| compound | space group | method | result |
|---|---|---|---|
| ZrGeO₄ | I4₁/a | AFQMC on cohesion (against r²SCAN) | correction by AFQMC to the cohesive energy 0.10 eV per atom |
| PdCrTe₄ | P2/m | r²SCAN+rVV10 | density 7.23 g/cm³; energy above competing phases 13 meV/atom; cohesive energy 3.36 eV/atom; states at Fermi level 0.33 per eV per atom |